{"compound": "InPt4Fe3", "space_group": "Pmmm", "method": "MACE-MPA-0 (machine-learned potential)", "atomic volume [Å³ per atom]": 15.1}
{"compound": "Rh2Mg", "space_group": "P63/mmc", "system": "(10-10)-oriented surface, t_film = 4.4 Å", "method": "HSE12", "calculated electronic band gap [eV]": 0.00}
{"compound": "LaSb2O4I", "space_group": "P4/mmm", "method": "PBEsol", "atomic volume [Å³ per atom]": 17.9}
{"compound": "NbSn2", "space_group": "I4/mmm", "method": "vdW-DF2", "remark": "doubtful: it includes the strain energy of another functional's geometry", "formation energy from the elements [eV/atom]": 0.34}
{"compound": "Sn2SrCs2S4", "space_group": "C2/m", "method": "HSE06", "calculated largest gap near EF [eV]": 1.416, "calculated HOMO-LUMO energy gap ΔEHL [eV]": 1.416}
{"compound": "Sc4Ag2CuAl", "space_group": "R-3m", "system": "Mg substituting for Ag, 1 in 8", "method": "r2SCAN+D3(BJ)+SOC", "remark": "doubtful: it includes the strain energy of another functional's geometry", "ΔE_sub [eV]": 0.43}
{"compound": "Fe7Mn", "space_group": "Cmmm", "system": "(1 0 0)-oriented surface, t_film = 5.6 Å", "method": "r2SCAN", "calculated electronic band gap [eV]": 0.00}
{"compound": "PtCuSb", "space_group": "Cmce", "system": "(0 0 1)-oriented surface, t_film = 6.4 Å", "method": "PBEsol", "DOS within ~0.2 eV of EF [states/eV per atom]": 0.462}
{"compound": "AlPtHf", "space_group": "P-62m", "system": "substitutional silver on the platinum site (Ag_Pt) (next to 3 Al and 6 Hf), 1/9 substitution", "method": "rMS-RPBEl", "remark": "doubtful: it includes the strain energy of another functional's geometry", "ΔE_sub [eV]": 2.47}
{"compound": "RuCoAl2", "space_group": "Pmm2", "method": "r2SCAN", "cell parameter a [angstrom]": 2.922, "unit cell dimension b [angstrom]": 5.822, "c lattice constant [angstrom]": 8.708}
{"compound": "HfRaO3", "space_group": "Pm-3m", "system": "neutral radium-on-hafnium antisite (Ra_Hf), 35 atoms/cell", "method": "rMS-RPBEl", "calculated largest gap near EF [eV]": 3.432, "calculated HOMO-LUMO energy gap ΔEHL [eV]": 0.000}
{"compound": "Ti6Ni7", "space_group": "R-3m", "method": "PET-OMat-S (machine-learned potential)", "remark": "without LO-TO splitting", "highest-frequency Γ mode without LO–TO splitting [cm⁻¹]": 364}
{"compound": "Al5PdCo4", "space_group": "P4/mmm", "system": "(1 1 0)-oriented surface, t_film = 6.0 Å", "method": "HISS", "remark": "doubtful: it includes the strain energy of another functional's geometry", "γ_surf [J m⁻²]": 1.25}
{"compound": "In2AlPSb2", "space_group": "I-4m2", "system": "(100) surface, 8.8 Å film", "method": "PET-OMat-S (machine-learned potential)", "γ_surf [J m⁻²]": 0.45}
{"compound": "CoAsO4", "space_group": "C2/m", "system": "sheet, 2 layers", "method": "HSE06+D3", "remark": "doubtful", "hole eff. mass (directional harmonic avg.) [m0]": 2.343}
{"compound": "Mg3SrBa4Si4", "space_group": "Pm", "method": "r2SCAN", "Debye characteristic temperature from elastic data [K]": 227.4}
{"compound": "HgAg2I4", "space_group": "P-42m", "system": "substitutional aluminum on the mercury site (Al_Hg), 1/4 substitution", "method": "LDA", "ΔE_sub [eV]": 0.15}
{"compound": "NbZrO4F", "space_group": "P2221", "system": "substitutional sulfur on the oxygen site (S_O) (next to 1 Nb), 1/16 substitution", "method": "r2SCAN", "ΔE_sub [eV]": 3.51}
{"compound": "Bi2CuTi4", "space_group": "I4/mcm", "system": "(1 0 1)-oriented surface, t_film = 10.9 Å", "method": "PBEsol", "DOS within ~0.2 eV of EF [states/eV per atom]": 1.368}
{"compound": "MnAt2", "space_group": "C2/m", "system": "neutral copper in an interstitial position (Cu_i), in the astatine-rich limit, using a cell of 36 atoms", "method": "r2SCAN", "remark": "doubtful: it includes the strain energy of another functional's geometry", "formation energy [eV]": 2.59}
{"compound": "Al4Ni2PtIr", "space_group": "I4mm", "system": "(1 0 0)-oriented surface, t_film = 10.1 Å", "method": "HSE06", "electron work function [eV]": 4.95}
{"compound": "Al2ZnNi2", "space_group": "P-3m1", "system": "(0001)-oriented surface, t_film = 4.9 Å", "method": "r2SCAN", "remark": "doubtful", "electron work function [eV]": 4.54}
{"compound": "VMo3Se8", "space_group": "P-6m2", "method": "r2SCAN+rVV10", "remark": "doubtful: the average over energy may be far from the value at the Fermi level itself, and can even change the other way", "DOS within ~0.4 eV of EF [states/eV per atom]": 0.116, "spin polarisation near the Fermi level [%]": -19.70}
{"compound": "MoVO5", "space_group": "P4/n", "system": "substitutional antimony on the vanadium site (Sb_V), 1/4 substitution", "method": "N12", "calculated largest gap near EF [eV]": 0.555, "calculated HOMO-LUMO energy gap ΔEHL [eV]": 0.000, "measured": "undoped MoVO5 (P4/n): optical gap 0.9 eV (direct allowed plot, lower of two edges, photoacoustic spectroscopy)"}